Simulation summary

Calculations on a slab cut parallel to the (100) plane of Au5Pd4 (~8 Å thick ({110} of the parent cubic lattice), outermost Au replaced by Cu) with DFT-r2SCAN yield an electronic density of states near the Fermi level (within about 0.2 eV) of 0.660 states/eV per atom.
Calculations on a (110) film of Ru4RhAl5 (about 9 Å thick ({310} on the underlying cubic axes), with Ga for the outermost Al) with DFT-r2SCAN yield an electronic density of states near the Fermi level (within about 0.2 eV) of 0.774 states/eV per atom.
With TM, we obtain for Sn8AgPd2(1 0 0) (space group C2/m) (8.2 Å thick film) an electronic density of states near the Fermi level (within about 0.2 eV) of 0.471 states/eV per atom.
Calculations on the (010) surface of Ca3Pd2Au (space group Cmmm) (22.2 Å film) with DFT-PBEsol yield an electronic density of states near the Fermi level (within about 0.2 eV) of 0.363 states/eV per atom.
Calculations on Ga3RhSc3Si2(10-10) (space group P-62m) (22.6 Å thick film) with DFT-HSE06 yield an electronic density of states near the Fermi level (within about 0.2 eV) of 0.254 states/eV per atom.
Calculations on IrCs2Cl4Br2(1 0 1) (space group I4/mmm) (11.9 Å thick film) with DFT-PBEsol yield an electronic density of states near the Fermi level (within about 0.2 eV) of 0.833 states/eV per atom, a spin polarization near EF of -74.87 % and a largest atomic spin magnetic moment of 0.536 μ_B.
With DFT (LDA), we obtain for InAu4Ca5 (space group P4/mmm) an electronic density of states near the Fermi level (within about 0.2 eV) of 0.593 states/eV per atom.
Calculations on Co2RuMo3Si3(11-20) (space group P3m1) (7.9 Å thick film) with SOGGA yield an electronic density of states near the Fermi level (within about 0.2 eV) of 0.624 states/eV per atom.